Computed values

- tetragonal Pb2HgMgAs4 in I-4, tetragonal: GAM (remark: without LO-TO splitting) highest Γ-point phonon frequency 244 cm⁻¹